Computed values

the gas-phase dissociative ionization e⁻ + ScCl2(OiPr) → ScCl(OiPr)⁺ + Cl + 2 e⁻ by PBE0-D3(BJ)//ωB97X-D3(BJ) (remark: not checked against measurements) → thermochemical threshold energy at 0 K 11.40 eV
gas-phase dissociative ionization e⁻ + AlMe2(NHtBu) → AlMe(NHtBu) + CH3⁺ + 2 e⁻ by B2GP-PLYP-D3(BJ)//ωB97X-D3(BJ) (remark: not checked against measurements) → thermochemical threshold energy at 0 K 13.24 eV